A (100) slab of C1 Si5 (Imm2) (d_slab = 5.3 Å) was studied in PBEsol, where its density of states within about 0.2 eV of the Fermi level equals 0.550 states/eV per atom.